DFT results

Calculations on a single N adatom on Mo(110) with r²SCAN+rVV10 yield a distance to the nearest Mo atom (at its lowest site) of 1.95 Å, a height above the clean surface's outermost atom (at its lowest site) of 1.14 Å, a Bader charge (at its lowest site) of -1.28 e and a magnitude of its Hirshfeld spin moment (at its lowest site) of 0.00 μB.